{"compound": "ZrSi(010) on top of CuRhO2(01-12)", "method": "r²SCAN+rVV10 with HSE06 band edges", "remark": "this method failed a lab check: a barrier's change between two metals on one substrate", "Ec − EF at the interface [eV]": 1.18, "EF − Ev at the interface [eV]": 1.11}
{"compound": "ZrSi(001) on top of Ge2As2Te5(0001)", "method": "r²SCAN+rVV10 with HSE06 band edges", "remark": "this method failed a lab check: a barrier's change between two metals on one substrate", "Ec − EF at the interface [eV]": -0.0129, "EF − Ev at the interface [eV]": 0.465}
{"compound": "Fddd TiSi2(111) on F-43m GaAs(110)", "method": "r²SCAN+rVV10 with HSE06 band edges", "remark": "this method failed a lab check: a barrier's change between two metals on one substrate", "Ec − EF at the interface [eV]": 0.586, "EF − Ev at the interface [eV]": 0.719, "lab value": "TiSi2 on GaAs: Schottky barrier for electrons 0.76 eV (after RTA, ideality factor 1.09)"}
{"compound": "P42/mnm CoGa3(111) on R-3m Ca2PI(0001)", "method": "r²SCAN+rVV10 with HSE06 band edges", "remark": "this method failed a lab check: a barrier's change between two metals on one substrate", "Ec − EF at the interface [eV]": 1.64, "EF − Ev at the interface [eV]": 0.684}
{"compound": "Nb(100) on top of AlGaN2(010) [wurtzite (10-10)]", "method": "r²SCAN+rVV10 with HSE06 band edges", "remark": "this method failed a lab check: a barrier's change between two metals on one substrate", "Ec − EF at the interface [eV]": 1.47, "EF − Ev at the interface [eV]": 2.92}
{"compound": "Pm-3m ScPt(110) on Ia-3 Dy2O3(110)", "method": "r²SCAN+rVV10 with HSE06 band edges", "remark": "this method failed a lab check: a barrier's change between two metals on one substrate; 4f levels left out", "Ec − EF at the interface [eV]": 1.27, "EF − Ev at the interface [eV]": 4.22}
{"compound": "Au(111) on top of RbNdS2(10-14)", "method": "r²SCAN+rVV10 with HSE06 band edges", "remark": "this method failed a lab check: a barrier's change between two metals on one substrate; 4f levels left out", "Ec − EF at the interface [eV]": 1.44, "EF − Ev at the interface [eV]": 1.64}
{"compound": "MgAu(111) on top of LaNbO4(22-1)", "method": "r²SCAN+rVV10 with HSE06 band edges", "remark": "this method failed a lab check: a barrier's change between two metals on one substrate", "Ec − EF at the interface [eV]": 0.552, "EF − Ev at the interface [eV]": 4.71}
{"compound": "Al(100) on top of Sr2ZnN2(001), coincidence cell 2", "method": "r²SCAN+rVV10 with HSE06 band edges", "remark": "this method failed a lab check: a barrier's change between two metals on one substrate", "Ec − EF at the interface [eV]": 0.245, "EF − Ev at the interface [eV]": 1.38}
{"compound": "Ru(0001) on top of CdTe(110)", "method": "r²SCAN+rVV10 with HSE06 band edges", "remark": "this method failed a lab check: a barrier's change between two metals on one substrate", "Ec − EF at the interface [eV]": -0.145, "EF − Ev at the interface [eV]": 1.44}
{"compound": "Cu(001) on AlF3(10−10) (rhombohedral trifluoride structure)", "method": "r²SCAN+rVV10 with HSE06 band edges", "Ec − EF at the interface [eV]": 2.40}
{"compound": "In(101) on top of Ba3P2O8(0001)", "method": "r²SCAN+rVV10 with HSE06 band edges", "remark": "this method failed a lab check: a barrier's change between two metals on one substrate", "Ec − EF at the interface [eV]": 4.19, "EF − Ev at the interface [eV]": 2.86}
{"compound": "Pt(111) on top of CaCrO4(100)", "method": "r²SCAN+rVV10 with HSE06 band edges", "remark": "this method failed a lab check: a barrier's change between two metals on one substrate", "Ec − EF at the interface [eV]": 0.370, "EF − Ev at the interface [eV]": 3.19}
{"compound": "WN(0001) on top of AlGa3N4(010) [wurtzite (11-20)]", "method": "r²SCAN+rVV10 with HSE06 band edges", "remark": "this method failed a lab check: a barrier's change between two metals on one substrate", "Ec − EF at the interface [eV]": 0.375, "EF − Ev at the interface [eV]": 3.36}
{"compound": "monolayer PtTe2 on NbSe2", "method": "r²SCAN+rVV10 with HSE06 band edges", "remark": "this method failed a lab check: a barrier's change between two contacts, against spectra", "Ec − EF at the interface [eV]": 0.972, "EF − Ev at the interface [eV]": -0.321}
{"compound": "SrTl(110) on top of Te3SeO8(001)", "method": "r²SCAN+rVV10 with HSE06 band edges", "remark": "this method failed a lab check: a barrier's change between two metals on one substrate", "Ec − EF at the interface [eV]": 0.992, "EF − Ev at the interface [eV]": 2.92}
{"compound": "TaS2(0001) on top of CaMoO4(101)", "method": "r²SCAN+rVV10 with HSE06 band edges", "remark": "this method failed a lab check: a barrier's change between two metals on one substrate", "Ec − EF at the interface [eV]": 3.81, "EF − Ev at the interface [eV]": 1.01}
{"compound": "Fm-3m Ac(111) on I4/mmm Ca4Bi2O(001)", "method": "r²SCAN+rVV10 with HSE06 band edges", "remark": "this method failed a lab check: a barrier's change between two metals on one substrate", "Ec − EF at the interface [eV]": -0.0644, "EF − Ev at the interface [eV]": 0.987}
{"compound": "Tm(10-10) on top of Sr3Ti2O7(001)", "method": "r²SCAN+rVV10 with HSE06 band edges", "remark": "this method failed a lab check: a barrier's change between two metals on one substrate; 4f levels left out", "Ec − EF at the interface [eV]": 0.0288, "EF − Ev at the interface [eV]": 3.42}
{"compound": "TiC(100) on top of LaP(100), coincidence cell 2", "method": "r²SCAN+rVV10 with HSE06 band edges", "remark": "this method failed a lab check: a barrier's change between two metals on one substrate", "Ec − EF at the interface [eV]": -0.110, "EF − Ev at the interface [eV]": 0.184}
{"compound": "KBr(110)/Sb(0001) interface", "method": "r²SCAN+rVV10 with HSE06 band edges", "Ec − EF at the interface [eV]": 3.24}
{"compound": "CaO(001)/Rh(001) interface", "method": "r²SCAN+rVV10 with HSE06 band edges", "Ec − EF at the interface [eV]": 2.72}
{"compound": "Pd3Te2(010) on top of CdZnTe2(001) [zincblende (100)]", "method": "r²SCAN+rVV10 with HSE06 band edges", "remark": "this method failed a lab check: a barrier's change between two metals on one substrate", "Ec − EF at the interface [eV]": 0.927, "EF − Ev at the interface [eV]": 0.602}
{"compound": "P6/mmm ThNi2(0001) on Fd-3m Ge(111)", "method": "r²SCAN+rVV10 with HSE06 band edges", "remark": "this method failed a lab check: a barrier's change between two metals on one substrate", "Ec − EF at the interface [eV]": 0.384, "EF − Ev at the interface [eV]": 0.287}